Calculated properties

At the GGA-PBEsol level, ordered NaTa0.5Nb0.5O3 in R-3 shows a volume of 11.9 Å³/atom. According to GGA-PBE, a neutral Sb-on-Se antisite (Sb(Se)) (next to 1 Bi and 5 Sb) in a sheet of BiSb3Se2Te4 (20-site supercell) (remark: doubtful) has a net spin moment of the cell of 0.332 μB and a largest spin moment on one atom of 0.037 μB.